Na2HgSnS2Te2 (space group Fmm2, no. 42), +0.5% uniaxial strain along [001] by HSE06 → longest Na–X distance (X = first-shell neighbor) 2.737 angstrom